Calculated properties

Calculations on monoclinic Au₅Bi₂Sb₂ in No. 12 with r2SCAN+rVV10 yield an Au 5d partial density of states at the Fermi level per eV per Au atom of 0.097, a Bi 6s partial density of states at the Fermi level per eV per Bi atom of 0.021, a Bi 6p partial density of states at the Fermi level per eV per Bi atom of 0.59, a Sb 5s partial density of states at the Fermi level per eV per Sb atom of 0.064 and a Sb 5p partial density of states at the Fermi level per eV per Sb atom of 0.41.